First-principles data

At the DFT-PBE level, KMgScN2 (P-4m2) (at 3 GPa) shows an electron band mass of 0.40 m₀.

At the DFT-PBEsol level, Zn6SeTe5 (Cm, No. 8) shows an electron band mass of 0.09 m₀.

According to DFT (LDA), Cd5HgS2Se4 (P3m1) has an average volume per atom of 26.4 Å³ per atom.

At the AM05 level, Pd2GeSi (P2_1/m, No. 11) shows a DOS near EF (about ±0.2 eV) of 0.257 states/eV per atom.

According to revPBE, cubic CsO4Cl (F-43m, No. 216) (+3.6% biaxial strain in the (111) plane) (remark: without LO-TO splitting) has a highest-frequency Γ mode without LO–TO splitting of 1004 cm^-1.

According to DFT (LDA), V2Ni (Fm-3m, No. 225) has a DOS near EF (about ±0.2 eV) of 1.751 states/eV per atom and a Fermi-surface average of vF of 2.548 10⁵ m/s.

At the PW91 level, In2GaAlSe6 (P-6m2, No. 187) (at 1.5 GPa) shows an average volume per atom of 24.8 Å³ per atom.

According to revPBE+D3(BJ), B3As2Sb (Imm2, No. 44) (on the lattice of B3P2Sb) has a GH of 136.8 GPa, a Hill-averaged Young's modulus of 335.2 GPa, a VRH Poisson's ratio of 0.225, a longitudinal sound velocity vl (polycrystalline) of 7.712 km/s and a transverse sound velocity vt of the polycrystalline aggregate of 4.593 km/s.